DFT results

## IrAl3 [R-3m]
r²SCAN results
volume: 15.1 Å³/atom